Computed values

Q: What does transition-state theory on rev-vdW-DF2//r2SCAN+rVV10 give for (cyclopentadienyl)tris(dimethylamido)hafnium adsorbed on a full inhibitor layer of (dimethylamino)dimethyl(octyl)silane (bound by SiMe2(nOct)(NMe2) + H* → SiC10H23* + C2H7N; 2.8 per nm²) on non-crystalline SiO2 with 4.1 surface OH groups per square nanometer (slab cell with a surface area of 1.45 nm²) (remark: not checked against measurements; one patch of a glass that a learned potential made; the slab has a lower form; with estimated vibrations)?
A: The Arrhenius activation energy for molecular desorption (250 °C) is 0.88 eV, the lg(k_des/s⁻¹), molecular desorption, T = 150 °C is 8.6, the lg(k_des/s⁻¹), molecular desorption, T = 250 °C is 10.6 and the lg(k_des/s⁻¹), molecular desorption, T = 350 °C is 12.0.

Q: What does r2SCAN+rVV10 give for the reaction O-H* + HfCl4 → O-HfCl3* + HCl at a full inhibitor layer of benzoic acid (bound by PhCOOH + OH* → C7H5O2* + H2O; 5.0 per nm²), less one molecule per cell, on non-crystalline HfO2 with 6.7 surface OH groups per square nanometer (slab cell with a surface area of 1.19 nm²) (remark: not checked against measurements; a surface atom is drawn up, over an unknown barrier; one patch of a glass that a learned potential made; the inhibitors move aside, over an unknown barrier)?
A: The E(separated products) − E(separated reactants) is 0.32 eV.

Task: estimate the ωB97M-V//r2SCAN+rVV10 result for the reaction Ru(tmm)(CO)3 → Ru(tmm)(CO)2* + CO (Ru(tmm)(CO)3 = tricarbonyl(trimethylenemethane)ruthenium) at a full inhibitor layer of (dimethylamino)trimethylsilane (bound by SiMe3(NMe2) → SiMe3(NMe2)*; 0.9 per nm²) on amorphous Al2O3 with 7.2 F per nm² (1.11 nm² cell) (remark: not checked against measurements; one patch of a glass that a learned potential made; the slab has a lower form).
Answer: apparent barrier (transition state vs. separated reactants) 0.72 eV, activation energy from the adsorbed state 1.66 eV, ΔE_TS, inhibited minus uninhibited surface, each at its best site 0.22 eV, energy of the adsorbed products relative to the separated reactants 0.54 eV and E(separated products) − E(separated reactants) 0.76 eV

Task: estimate the rev-vdW-DF2//r2SCAN+rVV10 result for the reaction HfCp(NMe2)3 → C11H22HfN3* + H* (by C-H scission; HfCp(NMe2)3 = (cyclopentadienyl)tris(dimethylamido)hafnium) at a full inhibitor layer of aniline (bound by aniline → C6H6N* + ½ H2; 2.7 per nm²), less one molecule per cell, on bare tungsten(110) (slab cell with a surface area of 1.48 nm²) (remark: not checked against measurements).
Answer: energy of the adsorbed products relative to the separated reactants -1.78 eV

Task: estimate the r2SCAN+rVV10 result for the reaction RuO4 → RuO4* (between the inhibitors) at a full inhibitor layer of butanoic acid (bound by nPrCOOH → C4H7O2* + ½ H2; 6.3 per nm²), less one molecule per cell, on bare ruthenium(0001) (slab cell with a surface area of 1.57 nm²) (remark: not checked against measurements; the inhibitors move aside, over an unknown barrier).
Answer: energy of the adsorbed products relative to the separated reactants -4.81 eV

Q: What does transition-state theory on optB88-vdW//r2SCAN+rVV10 give for trimethylindium adsorbed on a full inhibitor layer of aniline (bound by aniline → C6H6N* + ½ H2; 4.5 per nm²) on TiN(100) (clean surface) (cell footprint 1.78 nm², gas pressure set to 10 Pa) (remark: not checked against measurements; with estimated vibrations)?
A: The log₁₀ of the equilibrium fractional surface coverage of the undissociated molecule at 250 °C, reactions excluded is -7.2.

Q: What does rev-vdW-DF2//r2SCAN+rVV10 give for the reaction Ru(tmm)(CO)3 → Ru(tmm)(CO)2* + CO* (Ru(tmm)(CO)3 = tricarbonyl(trimethylenemethane)ruthenium) at a full inhibitor layer of (dimethylamino)trimethylsilane (bound by SiMe3(NMe2) → SiC3H9* + C2H6N*; 1.1 per nm²), less one molecule per cell, on Mo(110) with a (2×1) overlayer of 0.5 ML O in threefold hollow sites (slab cell with a surface area of 1.82 nm²) (remark: not checked against measurements)?
A: The apparent barrier (transition state vs. separated reactants) is -0.57 eV, the ΔE_TS, inhibited minus uninhibited surface, each at its best site is -0.35 eV and the energy of the adsorbed products relative to the separated reactants is -0.91 eV.

Q: What does r2SCAN+rVV10 give for the reaction O-H* + HfCp(NMe2)3 → O-Hf(C5H5)(NMe2)2* + HNMe2 (HfCp(NMe2)3 = (cyclopentadienyl)tris(dimethylamido)hafnium) on SiC (4H polytype, (0001) surface, one OH bound to each top Si) (slab cell with a surface area of 0.98 nm²) (remark: this method missed its lab check on barriers; a higher saddle may lie on the way; on the hexagonally stacked one of this polytype's two terraces)?
A: The activation energy from the adsorbed state is 0.21 eV and the apparent barrier (transition state vs. separated reactants) is -0.56 eV.

Q: What does rev-vdW-DF2//r2SCAN+rVV10 give for the reaction O-H* + HfCl4 → O-HfCl3* + HCl at a full inhibitor layer of butanethiol (bound by BuSH + OH* → C4H9S* + H2O; 3.8 per nm²), less one molecule per cell, on model Ru native oxide: disordered RuO2 overlayer on Ru(0001), 3.8 OH per nm² (slab cell with a surface area of 1.57 nm²) (remark: not checked against measurements; its electronic state is in doubt; one patch of a glass that a learned potential made; the reference layer relaxed to a lower form)?
A: The apparent barrier (transition state vs. separated reactants) is -0.46 eV, the activation energy from the adsorbed state is 0.95 eV, the ΔE_TS, inhibited minus uninhibited surface, each at its best site is 0.20 eV, the energy of the adsorbed products relative to the separated reactants is -0.69 eV and the E(separated products) − E(separated reactants) is -0.53 eV.

Q: What does RPBE//r2SCAN+rVV10 give for an inhibitor layer of pyridine (bound by pyridine → C5H4N* + ½ H2) on distorted cubic TaN(100), bare (slab cell with a surface area of 1.54 nm²) (remark: r2SCAN+rVV10 missed its lab check on layers' densities and losses; its electronic state is in doubt; r2SCAN+rVV10's magnetism here may be an artefact)?
A: The differential adsorption reaction energy per molecule, 0 → 0.6 molecules/nm² (negative = exothermic) is -0.92 eV.

Q: What does transition-state theory on optB88-vdW//r2SCAN+rVV10 give for the reaction Ru(EtCp)2 → C14H17Ru* + H* (by C-H scission; Ru(EtCp)2 = bis(ethylcyclopentadienyl)ruthenium) at a full inhibitor layer of butanethiol (bound by BuSH → C4H9S* + ½ H2; 6.5 per nm²), less one molecule per cell, on NiAl(110) (clean surface) (cell footprint 0.92 nm², gas pressure set to 10 Pa) (remark: not checked against measurements; a higher saddle may lie on the way; a lower path may exist; assumes that the H is carried off; the reference layer relaxed to a lower form; with estimated vibrations)?
A: The log10 of the site-normalised net rate (s⁻¹) at 150 °C, parallel reactions not considered is -35.4, the log10 of the site-normalised net rate (s⁻¹) at 250 °C, parallel reactions not considered is -28.7 and the log10 of the site-normalised net rate (s⁻¹) at 350 °C, parallel reactions not considered is -24.1.

Q: What does optB88-vdW//r2SCAN+rVV10 give for H2 adsorbed on hydroxylated monoclinic ZrO2(-111), with 4.5 bridging OH per nm², carrying the product of Mo(PhEt)2 → Mo(PhEt)* + PhEt (slab cell with a surface area of 1.33 nm²) (remark: not checked against measurements; the precursor's own reaction is doubtful)?
A: The adsorption energy of the intact molecule, negative when bound is -0.21 eV.

Task: estimate the r2SCAN+rVV10 result for the reaction [C2H3O2]* + MoCp2H2 → H* + [C2H3O2]MoH(C5H5)2 (MoCp2H2 = bis(cyclopentadienyl)dihydridomolybdenum) at a full inhibitor layer of acetic acid (bound by AcOH + NH2* → C2H3O2* + NH3; 4.3 per nm²), less one molecule per cell, on amorphous Si3N4 with 4.3×10¹⁴ cm⁻² NH2 and 4.3×10¹⁴ cm⁻² NH (slab cell with a surface area of 1.16 nm²) (remark: not checked against measurements; a higher saddle may lie on the way; an unconfirmed saddle; its edge-sharing tetrahedra may be unusually reactive; one patch of a glass that a learned potential made; the slab has a lower form).
Answer: apparent barrier (transition state vs. separated reactants) 2.26 eV and activation energy from the adsorbed state 3.13 eV

Q: What does r2SCAN+rVV10 give for H2 adsorbed on amorphous MoO3 with 4.1 OH per nm² (a model of molybdenum's native oxide), carrying the product of Ru(chd)(CO)3 → Ru(chd)(CO)2* + CO (slab cell with a surface area of 1.46 nm²) (remark: one patch of a glass that a learned potential made; the precursor's own reaction is doubtful)?
A: The closest-contact distance r_min from adsorbate H to surface H is 1.89 angstrom and the total Bader charge of the adsorbed molecule is 0.02 e.

Task: estimate the transition-state theory on optB88-vdW//r2SCAN+rVV10 result for H2O adsorbed on a full inhibitor layer of butylphosphonic acid (bound by BuPO3H2 → PC4H10O3* + H*; 3.8 per nm²) on pristine C54-TiSi2(001) (slab cell with a surface area of 1.57 nm²) (remark: r2SCAN+rVV10 missed its lab check on layers' densities and losses; includes a rearrangement of the surface; the slab has a lower form).
Answer: Arrhenius activation energy for molecular desorption (250 °C) 0.65 eV, lg(k_des/s⁻¹), molecular desorption, T = 150 °C 9.0, lg(k_des/s⁻¹), molecular desorption, T = 250 °C 10.5, lg(k_des/s⁻¹), molecular desorption, T = 350 °C 11.5 and lg(k_des/s⁻¹), molecular desorption, T = 450 °C 12.2

Task: estimate the r2SCAN+rVV10 result for the reaction [C8H20NSi]* + Ru(EtCp)2 → EtCp* + [C8H20NSi]Ru(EtCp)* (Ru(EtCp)2 = bis(ethylcyclopentadienyl)ruthenium) at a full inhibitor layer of butyl(dimethylamino)dimethylsilane (bound by SiMe2(nBu)(NMe2) → SiC8H20N* + ½ H2; 1.3 per nm²) on bare copper(111) (slab cell with a surface area of 1.48 nm²) (remark: not checked against measurements).
Answer: energy of the adsorbed products relative to the separated reactants 1.63 eV